DFT results

Formula, Space group, Functional, Remark, Electron effective mass [m_e]
Sn2MgS3, I4/mmm, GLLB-SC, doubtful, 0.24
AgKTe, P6_3/mmc, DFT-r2SCAN, -, 0.11
PbCsSb, P6_3mc, DFT-r2SCAN, -, 0.37
CsKGa2S4, I422, DFT-PBEsol, -, 0.44
Zn2Cd3Se2Te3, R3m, DFT-r2SCAN, -, 0.10
Ta2CaO6, P4/mmm, SOGGA, doubtful, 0.40
PbGe4SSe4, R3m, DFT-r2SCAN, -, 0.26
Ga3InSbAs3, Pm, DFT-r2SCAN, doubtful: the gap is so narrow that the bands may be inverted, 0.03
Ba6BiSb2Br3, C2/m, r²SCAN+SOC, doubtful, 0.42
LiLa2CuO2Te2, P-4m2, DFT-PBEsol, -, 0.53
K2SCl4, I4/mmm, vdW-DF2, doubtful, 0.84
InCsO2, R-3m, DFT-r2SCAN, -, 0.31